One H2 molecule in a-La2Si2O7 (most stable site in a single supercell, center 2.39 Å from the nearest unperturbed host atom, shortest guest–host distance d(H–O) = 2.21 Å, static) was studied in r2SCAN+rVV10 (remark: a learned potential made the glass), where its Bader charge of the molecule equals -0.02 e, its bond length in the molecule equals 0.748 Å, its largest displacement of an atom of the glass equals 0.26 Å and its strain energy of the glass equals 0.06 eV.
Within ωB97M-V//r2SCAN+rVV10 with a CCSD(T) cluster correction, the reaction SiH4(g) + H* → SiH3* + H2(g) (exchange with a surface group; the molecule's Si atom gives one of its own H atoms to the leaving group, and takes the surface's) at a surface Si atom on 4H-SiC (0001) surface with all dangling bonds capped by H (0.98 nm² simulation cell) (remark: not checked against measurements; the path's product lies well above the lowest) is found to have a reverse barrier (from the adsorbed products) of 0.51 eV.
The ligand transfer F* + Ga(CH3)3 → CH3* + GaF(CH3)2, which hands CH3 to a top Al atom (originally bonded to 4 F and 2 O) on amorphous AlOF (in-plane supercell area: 1.39 nm2) was studied in ωB97M-V//r2SCAN+rVV10 (remark: not checked against measurements; one site of one small amorphous model; the starting site has a lower form), where its adsorption energy before reaction (negative if bound) equals -0.92 eV and its reaction energy (from the separated reactants to the adsorbed products, before desorption) equals -0.21 eV.
a Sb-substituted Si dangling-bond site (two Si and one O back-bonds) near the Al2O3/Si(001) interface (0.6 Å deep in Si, interface 2, bottom Si(001)/Al2O3 interface) was studied in DFT-HSE06 (remark: one site in one model; not checked against measurements), where its passivation reaction energy (negative if exothermic) exchanging atoms with rhombohedral Sb and Si (Fermi level at mid-gap of Si) equals -0.58 eV.
An O atom (neighbours Ga at 1.85 Å (which has 4 O), Ga at 2.01 Å (5 O), In at 2.04 Å (6 O)) in amorphous In-Ga-Zn-O (In:Ga:Zn = 1:4:1) (quenched, defect-free, sample ID 7, 1 eV broadening applied, energy calibrant: measured ZnO peak) was studied in r2SCAN with a full core hole (remark: such values missed their lab check; a learned potential made the glass), where its onset of the O K-edge absorption (where the cross-section reaches 0.25 Mb) equals 532.28 eV, its centroid of the O K-edge absorption (over 528 to 548 eV) equals 538.73 eV, its peak energy of the O K-edge absorption (1st of 2 peaks) equals 534.0 eV and its peak energy of the O K-edge absorption (2nd of 2 peaks) equals 538.0 eV.
Within DFT-PBEsol, CdSe [P63mc] (wurtzite structure, in shear on (0001) along [1-100], other stresses relaxed) is found to have a true shear stress (at 1.4% shear strain) of 0.18 GPa, a true shear stress (at 3.5% shear strain) of 0.45 GPa, a true shear stress (at 7% shear strain) of 0.88 GPa, a true shear stress (at 10.5% shear strain) of 1.28 GPa, a true shear stress (at 14% shear strain) of 1.62 GPa and a true shear stress (at 17.5% shear strain) of 1.89 GPa.
Within r2SCAN with semicore states, a Ga atom (bonded to 4 O at 1.81 to 1.89 Å) (the 3rd highest in coupling of 3 such) in amorphous In-Ga-Zn-O (In:Ga:Zn = 2:3:1) (non-defective cell, melt-quench realization 4) (remark: such values missed their lab check; a learned potential made the glass) is found to have a quadrupole coupling C_Q of ⁷¹Ga of -23.2 MHz.
Within RPBE//rev-vdW-DF2, the reaction Ru(EtCp)(dmpd)* → Ru(CH3C(CH)CHC(CH2)CH3)(EtCp)* + H* on Ru(0001) precovered with 7.5 CO per nm² (1.59 nm² cell, dmpd: 2,4-dimethylpentadienyl) (remark: any barrier to entering the layer is left out) is found to have an energy of the transition state relative to the gas-phase reactant of 2.76 eV.
A boron interstitial defect in diamond-cubic Ge [Fd-3m] (charge state -1, free-carrier scattering neglected, defect concentration 1 × 10²⁰ cm⁻³) was studied in HSE06 (partly with r2SCAN force constants) + T-matrix and Boltzmann transport (remark: the same calculation in r2SCAN missed its lab check on dopants that give free carriers; rough, as its electronic state depends on the k-points), where its lattice thermal conductivity at 300 K (with only the defect's force-constant change, as if it had no mass) equals 31.3 W/(m K).
Within r2SCAN on r2SCAN+rVV10 geometries, the (010) 180° domain wall in orthorhombic Pca21 Zr0.982Si0.018O2 (tetragonal mode changing sign across the wall, no offset between polar layers, locally Pbca, one random occupation of a 168-site cell) (remark: not checked against measurements) is found to have a wall energy of -3 mJ/m².
One Ar atom in amorphous Y2Si2O7 (at one cell's lowest site, centred 2.46 Å from the nearest atom of the undisturbed glass, closest contact Ar to O 2.72 Å) was studied in r2SCAN on r2SCAN+rVV10 geometries (remark: not checked against measurements; a learned potential made the glass; bonds of the glass change), where its solution energy (from the free gas, negative if bound) equals 1.00 eV.
A surface O atom (bonded to 2 Hf; 3.5 Å below the adsorbate-free surface's top heavy atom) beside intact adsorbed Si(OEt)4 on surface-fluorinated (-111)-oriented monoclinic HfO2 (fluorine areal density 18.3 nm⁻²) (areal coverage of 0.76 per square nanometer) was studied in HSE06 ΔSCF on r2SCAN+rVV10 geometries (remark: its lab check passed, but had no case like this; the surface is metastable, as it has a lower form; a bond of the surface opens), where its core-level O 1s binding energy (from the vacuum level of the adsorbate-free surface, calibrated to one measured line) equals 536.94 eV and its core-level O 1s binding-energy shift (relative to the substrate's own line) equals -1.01 eV.
An ordered monolayer of the thiol C12H26S (R-SH → RS* + ½ H2, R = dodecyl) on bare WC(0001), ending in W (1-molecule cell, 4.55 molecules/nm²) was studied in r2SCAN+rVV10 on rev-vdW-DF2 geometries (remark: this kind of calculation missed its lab check; such changes were mostly too negative), where its change in work function on coating equals -2.55 eV.
Within DD-RSH-CAM, gold incorporated on the tantalum sublattice in ferroelectric TaLiO3 [R3c] (remark: a charge may not be stable) is found to have an emission width at 300 K (electron capture at charge -1) of 0.81 eV.
Al(C2H5)3 adsorbate on Al/Cu-terminated θ-phase CuAl2(101) was studied in rev-vdW-DF2 (remark: some starts fell apart, so it may be short-lived), where its shortest bond from adsorbate Al to surface Cu equals 2.43 Å, its shortest bond from adsorbate Al to surface Al equals 2.92 Å, its shortest bond from adsorbate C to surface Al equals 2.08 Å, its longest Al-C bond length within the adsorbate equals 2.52 Å and its longest C-C bond length within the adsorbate equals 1.54 Å.
the vapor-phase exchange reaction [Pt(acac)2] + SiH2I2 → [Pt(acac)I] + SiH2IOC(CH3)(CHC(CH3)(O)) (acac: acetylacetonate) was studied in ωB97X-D3(BJ), where its activation entropy at 298 K and 1 bar (from separated reactants, singlet path) equals -164.5 J/(mol K) and its zero-point contribution to the activation enthalpy (from separated reactants, singlet path) equals -2.8 kJ/mol.
Within rev-vdW-DF2 on r2SCAN+rVV10 geometries, the reaction Ge-S + NH3 → Ge-NH2 + H-S of one molecule with one Ge-S bond in a-GeS2 (lowest value found among bonds of this type) (remark: barely checked against measurements; a learned potential made the glass; probably about 0.2 eV too low, to judge by coupled cluster on molecules; the attacked bond doesn't fully break) is found to have a transition-state energy (relative to the free gas and the empty glass) of -0.17 eV.
Be on B's site next to C on N's site in h-BN [P63/mmc] (at the measured lattice, charge 0, spin 1, about C2v symmetry) was studied in PBEsol on HSE06 geometries (remark: such values missed their lab check; the ground state is unsure; not corrected for spin contamination), where its zero-field splitting D (spin-spin part only) equals 14673 MHz and its size of the zero-field splitting E (spin-spin part only) equals 162 MHz.
The reaction O-TaCl4* + H2O → O-TaCl3(OH)* + HCl (co-reactant's ligand exchange; following O-H* + TaCl5 → O-TaCl4* + HCl; the grafted Ta is bonded to one O and two OH of the surface) on hydroxylated α-Al2O3(0001) slab carrying 15.3 bridging OH groups per square nanometre (computational cell spanning 1.37 nm^2) was studied in HSE06-D3(BJ)//r2SCAN+rVV10 (remark: r2SCAN+rVV10 missed its lab check on barriers; a higher saddle may lie on the way; a lower path may exist), where its activation barrier (from the adsorbed state) equals 1.01 eV and its transition-state energy (relative to the separated reactants) equals 0.30 eV.
interstitial H in amorphous In-Ga-Sn-Zn oxide (In:Ga:Sn:Zn = 2:1:1:2) (realization no. 2 of the 145-atom cell) was studied in HISS (remark: a learned potential made the glass; not checked against measurements), where its transition level below conduction band (+1/-1, between each charge's most stable site, counting only the hydride at -1) equals -0.86 eV and its transition level below conduction band (+1/-1, between each charge's most stable site) equals -0.40 eV.
the reaction Ni(CH2CHCH2)(Cp)* → Ni(CH2CHCH2)* + (Cp)* on Si-terminated NiSi2(111) precovered with 15.6 Ni per nm² (periodic surface cell of 1.15 square nanometres) was studied in rev-vdW-DF2 (remark: close to its periodic image, so may depend on the cell's size), where its Ni-C distance in the transition state (breaking bond) equals 2.69 Å, its magnitude of the transition state's imaginary frequency (rigid slab) equals 85 cm-1, its net Bader charge on the adsorbate in the transition state equals -0.42 e and its zero-point correction to the forward barrier equals 0.04 eV.
ScN (scandium nitride) [Fm-3m] (shear plane (001), shear direction [110], remaining stresses zero) was studied in HSE06 on r2SCAN geometries (remark: the same calculation in r2SCAN missed its lab check; in r2SCAN an instability sets in before the peak), where its ideal shear strength (estimated at r2SCAN's peak strain) equals 30.6 GPa.
The reaction O-AlCl2* + H2O2 → O-AlCl(OOH)* + HCl (co-reactant's ligand exchange; following O-H* + AlCl3 → O-AlCl2* + HCl; the grafted Al is bonded to one O and one OH of the surface) on (101) face of α-cristobalite (SiO2) bearing 4.9 single silanols (≡Si–OH) per square nanometre (computational cell spanning 1.63 nm^2) was studied in HSE06-D3(BJ)//r2SCAN+rVV10, where its calculated gap of the thin slab with its surface states (before the step) equals 7.32 eV, its highest occupied level of the slab (before the step, relative to vacuum) equals -9.05 eV, its lowest unoccupied level of the slab (before the step, relative to vacuum) equals -1.73 eV, its calculated gap of the thin slab with its surface states (at the transition state) equals 6.04 eV, its calculated gap of the thin slab with its surface states (after the step, with any gaseous product gone) equals 7.00 eV and its highest occupied level of the slab (after the step, with any gaseous product gone, relative to vacuum) equals -8.41 eV.
diffusion of the pair of substitutional Si and a vacancy on Al sites in bulk CsCl-type IrAl was studied in DFT-PBEsol (remark: not checked against measurements), where its migration barrier equals 2.56 eV.
Within optB88-vdW//rev-vdW-DF2, H loss from adsorbed SiH2I2 to give SiHI2* and H* on the Co/Si termination of CoSi(100) after preadsorption of 3.4 CH2CHCH2/nm² (periodic surface cell of 1.17 square nanometres) (remark: not checked against measurements; the layer rearranges into a higher form than its reference, and a lower one may exist; it may split as it lands) is found to have a reaction energy (each species adsorbed separately) of -0.12 eV.
Within rev-vdW-DF2, CH2OH on O/Mo(110) at an O precoverage of 8.0 atoms/nm² (periodic surface cell of 1.12 square nanometres) is found to have a shortest bond from adsorbate C to surface Mo of 2.29 Å, a shortest bond from adsorbate O to surface Mo of 2.27 Å, a longest C-H bond length within the adsorbate of 1.11 Å, a C-O bond length within the adsorbate of 1.47 Å and a O-H bond length within the adsorbate of 0.97 Å.
Boron incorporated on the gallium sublattice adjacent to tellurium incorporated on the arsenic sublattice in zinc-blende GaAs [F-43m] (charge +1, C3v symmetry, local vibrational mode: the 2nd highest of 2) was studied in RPBE at r2SCAN's lattice, where its harmonic wavenumber (64-site cell, one k-point) equals 445 cm-1.
Ir on Al's site in Ga3AlP4 [P-43m] (an ordered alloy) was studied in DFT-r2SCAN (remark: the spin is unsure), where its unpaired electrons (charge +2) equals 0.0.
Within DFT-HSE06, substitutional cadmium in diamond (C) (charge 0, spin 1, about C3v symmetry, nucleus: C with 4 C at 1.48 to 1.56 Å, 1.48 Å from the atom with the most spin, mean of 3 alike) is found to have an isotropic ¹³C hyperfine coupling a of -9.16 MHz, an axial ¹³C hyperfine coupling b (A∥ = a + 2b) of 0.64 MHz, a net spin on the atom (in its Voronoi cell) of -0.005 electrons, a net s spin on the atom (in its PAW sphere) of -0.003 electrons and a net p spin on the atom (in its PAW sphere) of -0.008 electrons.
Within ωB97M-V without VV10//ωB97X-D3(BJ), gaseous Hf(OMe)4(SMe2) (name: (dimethyl sulfide)tetramethoxohafnium) is found to have a dipole moment of 1.77 D.
An O atom (bonded to 1 Ga and 2 Zn at 1.81 to 1.94 Å) in amorphous In-Ga-Zn-O (In:Ga:Zn = 1:3:6) (non-defective cell, melt-quench realization 7) was studied in r2SCAN with semicore states (remark: such values missed their lab check; a learned potential made the glass), where its quadrupole coupling C_Q of ¹⁷O equals 4.31 MHz.
Within r2SCAN+rVV10 on rescaled r2SCAN geometries, a fluorine interstitial defect in ZrSi2 (zirconium silicide) [Cmcm] (lowest-energy site, F coordinated by 1 Si and 1 Zr, relative to gas-phase F2) (remark: not checked against measurements) is found to have a solution energy (without zero-point energy) of -0.97 eV and a solution energy (with zero-point energy from r2SCAN) of -0.93 eV.